DFT results

When an F atom (bonded to Ir of the surface; one of 2 alike) of reacted XeF2 (split into Xe (on Ir) and 2 × F (on Ir)) on Ir(111) with one fcc-bound O atom per four top-layer Ir atoms (2×2 periodicity) (coverage 0.98 per nm²) is calculated with r²SCAN on r²SCAN+rVV10 geometries (remark: other products may be lower), the Bader effective charge of fluorine in the ground state is -0.57 e, the final-state Bader charge of F, including the core-hole charge is 0.01 e and the core-hole-induced increase in the adsorbate's Bader electron count (overestimates CT) is 0.45.
We ran transition-state theory on ωB97M-V//r²SCAN+rVV10 with a CCSD(T) cluster correction on the etch step (*Si)2(*SiH)SiH + HBr(g) → (*Si)2(*SiH)SiBr + H2(g) (HBr replacing H) on Si(100)-(2×1), with one H on each dimer atom (1.18 nm² cell) (remark: r2SCAN+rVV10 missed its lab check on barriers) and found that its base-10 logarithm of the forward rate per unoccupied site in s⁻¹, from the gas at 1 Torr, 25 °C is -17.1, its base-10 logarithm of the forward rate per unoccupied site in s⁻¹, from the gas at 1 Torr, 250 °C is -8.4, its base-10 logarithm of the forward rate per unoccupied site in s⁻¹, from the gas at 1 Torr, 600 °C is -3.7, its log10 of the first-order rate constant in s⁻¹ for reaction of the adsorbed reactant at 25 °C is -10.5 and its log10 of the first-order rate constant in s⁻¹ for reaction of the adsorbed reactant at 250 °C is -0.7.